Calculated properties

Calculations on Ti replacing Hf (Ti_Hf) in monoclinic hafnium oxide in P2₁/c (spin-polarized, total moment 1 μB at charge state -1 and 2 μB at charge state -2) with DFT-r2SCAN (remark: such barriers missed their lab check, and real ones can be far lower) yield an E_b,n (classical, CC diagram, q = -1 before capture) of 0.10 eV.